First-principles data

Within hybrid DFT (HSE06), LiOH·H2O (Pm) is found to have a calculated VBM–CBM gap of 6.82 eV. orthorhombic ordered BeTe0.25S0.75 (Pmc21, orthorhombic) was studied in hybrid DFT (HSE06), where its calculated VBM–CBM gap equals 3.70 eV.